[PBEsol] CaLaCuGa [F-43m]: volume = 23.5 Å³ per atom
[PBEsol] CsThS₂F [P2₁/m] (remark: without LO-TO splitting): highest zone-center phonon frequency = 448 cm⁻¹
[BEEF-vdW] Sr₂SnGe₂ [P4/mbm], point defect Srᵢ⁰, 30-atom cell (remark: doubtful: the cell's symmetry or starting geometry may have kept it from a lower structure): density of states within about 0.4 eV of the Fermi level = 0.394 states/eV per atom
[HSEsol] Ag₃Al₇ [C2/m]: density of states within about 0.2 eV of the Fermi level = 0.266 states/eV per atom